Calculated properties

| Compound | Symmetry | Theory | Interband imaginary permittivity ε″ at 3 eV | Interband imaginary permittivity ε″ at 5 eV |
|---|---|---|---|---|
| Sc4RuPd2In | R-3m | r2SCAN | 8.1 | 10 |